Calculated properties

AuAg<sub>3</sub>S<sub>2</sub> (Ibam); DFT (r2SCAN) (remark: doubtful: it relaxed to a cell whose proportions differ from the given one's by over 8%); formation enthalpy: -0.1 eV/atom
AgCuLi<sub>2</sub>Sr<sub>2</sub>O<sub>4</sub> (C2); PBEsol+D3(BJ) (remark: doubtful: it includes the strain energy of another functional's geometry); formation enthalpy: -1.7 eV/atom
Hf2TiCu3Ga3 (Amm2); DFT (r2SCAN); formation enthalpy: -0.4 eV/atom
Zr2Co3Si4 (Cmce); DFT (PBEsol); formation enthalpy: -0.9 eV/atom
Mg3ZnAl (C2/m); PET-OMat-S (machine-learned potential); formation enthalpy: 0.0 eV/atom
Cl5Cs2Zn (P4/mmm, #123); TM (remark: doubtful: it includes the strain energy of another functional's geometry); formation enthalpy: -1.5 eV/atom
ordered AlSb<sub>0.75</sub>P<sub>0.25</sub> (Imma); DFT (r2SCAN); formation enthalpy: -0.3 eV/atom
Mg<sub>5</sub>CaSe<sub>6</sub> (C2/m); PET-MAD-S 1.6 (machine-learned potential); formation enthalpy: -1.6 eV/atom
ordered FeCoSi<sub>0.5</sub>Ge<sub>0.5</sub> (Pmn2<sub>1</sub>); DFT (r2SCAN); formation enthalpy: -0.1 eV/atom
AlCu<sub>4</sub>Y<sub>5</sub> (P4/mmm); DFT (r2SCAN); formation enthalpy: -0.3 eV/atom
NbAlO<sub>4</sub> (C2/c); DFT (r2SCAN); formation enthalpy: -3.0 eV/atom
Al<sub>3</sub>NiCo (Imm2); DFT (PBEsol); formation enthalpy: -0.3 eV/atom
ordered Rb<sub>0.75</sub>K<sub>0.25</sub>Na<sub>0.5</sub>Li<sub>0.5</sub>Te (Fmm2); hybrid DFT (HSE06); formation enthalpy: -1.1 eV/atom
V<sub>6</sub>PdPtSiGe<sub>3</sub> (Pm); hybrid DFT (HSE06) (remark: doubtful: it includes the strain energy of another functional's geometry); formation enthalpy: -0.4 eV/atom
SnPtCoU<sub>2</sub> (Pmc2<sub>1</sub>); rVV10 (remark: doubtful); formation enthalpy: -0.4 eV/atom
Sc<sub>3</sub>S<sub>2</sub> (R-3m); DFT (r2SCAN); formation enthalpy: -1.7 eV/atom